Simulation summary

PBEsol predicts that LaRu12B6 (space group R-3m) has a density of 10.07 g/cm³, a mean distance to the nearest neighbour of 2.238 Å, a lattice constant a of 10.01 Å, a lattice constant c of 8.078 Å and a mean distance from the Ru site to its first shell of neighbours of 2.224 Å.
PBEsol gives CaP2GeO6 (space group R-3) (on the lattice of CaB2GeO6) (remark: doubtful: the cells may be in different spin or electronic states, so their differences needn't come from the stated change) an elastic constant C11 of 349.6 GPa, an elastic constant C12 of 209.5 GPa, an elastic constant C13 of 111.0 GPa, an elastic constant C33 of 191.9 GPa and an elastic constant C44 of -0.02 GPa.